Task: estimate the rev-vdW-DF2//r²SCAN+rVV10 result for the etch step *TiI3 + *I → TiI4(g) (the Ti is an adatom, and takes I from the terrace) on Ti(0001) with 0.8 I per nm² on its terrace (1.19 nm² cell) (remark: not checked against measurements; its electronic state is in doubt; r2SCAN+rVV10's magnetism here may be an artefact).
Answer: activation barrier 0.41 eV, reverse barrier (from the adsorbed products) -0.01 eV and overall barrier (largest rise from any state to a later one, desorption included) 6.63 eV